DFT results

Within r2SCAN, tetragonal V3Cu4 intermetallic (I4/mmm) is found to have a density of 7.73 g/cm³, a cohesive energy of 4.20 eV/atom and a states at Fermi level of 0.511 per eV per atom.

Within r²SCAN+U+rVV10, monoclinic Bi2CuCoO6 (bismuth copper cobalt oxide) (Cm) is found to have a calculated least direct gap of 1.01 eV.

Within the RPA on the volume (on r²SCAN's orbitals), HfOS (P213) is found to have a volume by the RPA of 15.06 Å³ per atom.

hexagonal B1 N5 Si3 (P63/mmc) was studied in r2SCAN, where its magnetic moment equals 0.00 μB/atom.

Within r²SCAN+rVV10, the (011) surface of monoclinic CoBi3 intermetallic (P21/c) is found to have a work function of 3.97 eV.

Within r²SCAN+rVV10, monoclinic Au1 Ge1 P1 (P21/c) is found to have a bulk modulus of 96 GPa.

Within r²SCAN+rVV10, Fr3NaPt2BiSb3 (Pm) is found to have a bulk modulus of 15 GPa.

triclinic O6 Si1 Ti3 (P1) was studied in r²SCAN+U, where its largest atomic moment equals 1.09 μB and its magnetisation equals 0.03 T.